YBiAl2O6 in R32 by r2SCAN => heat of formation -2.92 eV atom⁻¹
ZrTiN₂ in R3̄m, rhombohedral, biaxially strained by -1.5% in the (0001) plane by r2SCAN => electronic DOS in a window of about ±0.2 eV centered on the Fermi energy 0.328 states/eV per atom